r2SCAN on HSE06 geometries gives C_Si-V_Si in β-carborundum (3C polytype, charge -1, spin 3/2, about Cs symmetry, nucleus: C with 3 Si at 1.83 Å, 3.38 Å from the atom with the most spin, mean of 2 alike) a net spin within the atom's Voronoi cell of 0.569 electrons.

DFT-PBEsol gives the band of the antisymmetric Ru-N stretch of NH2 bonded to two Ru (one mode per cell) at the reacting site before the step NH2* → NH* + H* (earlier: NH2 is adsorbed alone) on clean Ru(0001) surface (1.0 nm² cell) (remark: not checked against measurements) an IR intensity per cell with the field normal to the surface of 0.0 km/mol.

DD-PBE0 on HSE06 geometries predicts that N_O-Na_Zn in wurtzite zinc monoxide (charge +2, spin 1, about C1 symmetry, nucleus: Na with 3 O at 2.13 to 2.21 Å and 1 N at 2.77 Å, part of the defect, 2.77 Å from the atom with the most spin) has a ²³Na nuclear quadrupole coupling constant of -6.58 MHz and a net spin within the atom's Voronoi cell of 0.006 electrons.

r2SCAN+rVV10 gives the reaction AlMe3 → AlMe2* + Me* (dissociative adsorption) on bare RuO2(110) (1.18 nm² cell) (remark: not checked against measurements; r2SCAN+rVV10's magnetism here may be an artefact) a ΔE_rxn from the separated reactants to the product of -2.77 eV and an energy of reaction from isolated reactants to product, at the best site identified of -4.22 eV.

HSE06 on r2SCAN geometries predicts that cleavage on the (211) plane of SrF2 [Fm-3m] (fluorite-type structure, cut between atomic planes 1.18 Å apart, with Sr and F outermost on both sides) (remark: not checked against measurements; the clean faces are a reconstruction, which may need heat to form) has a relaxed W_sep (1×1 cell, total for the two surfaces) of 1.12 J m⁻².

r2SCAN molecular dynamics gives one impact of a neutral 25 eV Kr atom on Mo(110) surface with θ_O = 0.5 ML in threefold hollow sites and (2×1) order (incident along the normal, on a line that passes 0.97 Å from Mo 0.1 Å below the top and 1.70 Å from Mo at the top, slab at 0 K) (remark: not checked against measurements; one trajectory, not a mean) a number of target bonds broken and not re-formed of 0.00.

DFT (r2SCAN) predicts that an ordered substitutional alloy with Ge occupying 1/8 of the In sites in indium monophosphide [F-43m] (neutral In7GeP8 cell of symmetry F-43m, in shear on (111) along [11-2], other stresses relaxed) has an energy increase ΔE relative to the unsheared crystal at 21% shear strain of 56.0 meV per atom, an energy increase ΔE relative to the unsheared crystal at 24.5% shear strain of 73.4 meV per atom, an energy increase ΔE relative to the unsheared crystal at 28% shear strain of 92.6 meV per atom, an energy increase ΔE relative to the unsheared crystal at 31.5% shear strain of 113.3 meV per atom, an energy increase ΔE relative to the unsheared crystal at 35% shear strain of 134.8 meV per atom and an energy increase ΔE relative to the unsheared crystal at 38.5% shear strain of 156.8 meV per atom.

harmonic transition-state theory on optB88-vdW//rev-vdW-DF2 predicts that surface decomposition of CH3CHCH* to CH2CHCH* + H* on the Si termination of Mo5Si3(110) (remark: the same calculation in rev-vdW-DF2 missed its lab check on barriers; a much lower path may exist) has a log10 of the forward rate constant in s⁻¹ at 200 °C of 0.1, a log10 of the forward rate constant in s⁻¹ at 300 °C of 2.2, a log10 of the forward rate constant in s⁻¹ at 400 °C of 3.7 and a log10 of the site-normalized backward rate constant in s⁻¹ at unit coverages, 300 °C of 2.2.

DFT (r2SCAN) gives Au_Si-C_Si in elemental silicon-I (in its lowest form at each charge) a charge-state +1 relaxation volume, Fermi level pinned to the valence band edge of -21.7 Å³, a relaxation volume (charge state +1, electron reservoir at the CBM) of -24.5 Å³, a dE_f/dε_∥ ((001) biaxial strain, tension positive, charge state +1, E_F = E_VBM) of 166 meV/%, a strain sensitivity of the defect formation energy under [110] uniaxial tensile stress, signed minimum over orientations (q = +1, Fermi level at VBM) of 6 meV/% and an upper limit over orientations of the formation energy vs. tensile strain slope, uniaxial stress along [110], charge +1, Fermi energy at the valence band edge of 149 meV/%.

DFT (r2SCAN) gives a Ga atom (bonded to 4 O; 3.96 Å from the defect) at an O vacancy (charge 0; the missing O was bonded to 4 Zn; nearest metals Zn at 1.8 Å, Zn at 1.8 Å, Zn at 1.9 Å, Zn at 3.0 Å and Ga at 3.3 Å) in amorphous Ga-Zn-O with Ga:Zn = 1:1 (remark: not checked against measurements; a learned potential made the glass; with the core hole its sign may differ) an initial-state Ga 1s core-level binding energy shift relative to the Ga average in the defect-free film of -0.38 eV and an initial-state gallium 1s core-electron binding energy minus that of the same atom without the defect of -0.16 eV.

DFT-PBEsol gives brittle cleavage along a (0001) sheet of Pt solutes occupying Co lattice sites in cobalt metal [P63/mmc] (4.78 Pt per nm² or 1 per 4 primitive cells of the plane, neutral cell, cut between atomic planes 1.98 Å apart) a decohesion stress at 0.25 Å opening without atomic relaxation of 27.9 GPa, a decohesion stress at 0.45 Å opening without atomic relaxation of 34.1 GPa, a decohesion stress at 0.52 Å opening without atomic relaxation of 34.4 GPa, a decohesion stress at 0.65 Å opening without atomic relaxation of 33.4 GPa, a decohesion stress at 0.9 Å opening without atomic relaxation of 28.4 GPa and a decohesion stress at 1.4 Å opening without atomic relaxation of 16.4 GPa.

HSE06 ΔSCF on r2SCAN+rVV10 geometries predicts that a surface Cu atom (bonded to O, and to C of the adsorbate; 0.5 Å below the adsorbate-free surface's top heavy atom) beside intact adsorbed Mo(CO)6 on bare, unpassivated (111) Cu2O (coverage 0.81 per nm²) (remark: its lab check passed, but had no case like this; another termination may be more stable; the surface is metastable, as it has a lower form; partly dissociated, with a bond stretched by over 18%; includes a rearrangement of the slab; a bond of the surface opens; less sure, as electrons probably drifted into a level that the hole pulls down; less sure for a transition metal in a compound) has a ΔBE(Cu 2p3/2) vs. the substrate peak of 1.00 eV.